DFT results

Q: What does RPBE//r2SCAN+rVV10 give for the reaction HI(g) → I(surface) + 1/2 H2(g) on initially bare Cu(110), after adsorbing 11.2 I per nm² (0.72 nm² cell) (remark: r2SCAN+rVV10 missed its lab check; a rebuilt layer, which a real surface needn't reach)?
A: The mean differential reaction energy over the range from zero to this coverage is -0.71 eV.

Q: What does HSE06//r2SCAN+rVV10 give for the reaction H(g) → H(surface) on originally adsorbate-free Si(100) with buckled dimer rows in p(2×2) order, with 3.4 H nm⁻² added by adsorption (1.18 nm² cell) (remark: r2SCAN+rVV10 missed its lab check on metals)?
A: The mean differential reaction energy over the range from zero to this coverage is -3.34 eV.